Calculated properties

| Formula | Space group | Functional | Result | lab value |
|---|---|---|---|---|
| AgGaSe2 | P-4m2 | r²SCAN | ρ_calc 5.614 g/cm3; average nearest-neighbor distance ⟨d_NN⟩ 2.488 Å; unit cell dimension a 3.954 Å; length of lattice vector c 6.350 Å; minimum distance from Ag to any other atom 2.638 Å | AgGaSe2 (chalcopyrite, I-42d): density 5.84 g/cm³ (X-ray) |
| Sc2Ni2Sn | Cmmm | r²SCAN | ρ_calc 6.247 g/cm3; average nearest-neighbor distance ⟨d_NN⟩ 2.563 Å; unit cell dimension a 3.906 Å; unit-cell edge length b 13.37 Å; length of lattice vector c 3.320 Å; average nearest-neighbor distance at the 6-coordinate Sc site 2.694 Å | - |